First-principles data

lautite (CuAsS) [Pnma], (001) slab, 5.4 Å thick by PET-OMat-S (machine-learned potential) => γ_surf 0.86 J m-2